clinopyroxene MgGeO3 [C2/c, No. 15], (001) facet, 5.1 Å thick layer by DFT-PBE → electron affinity χ 3.68 eV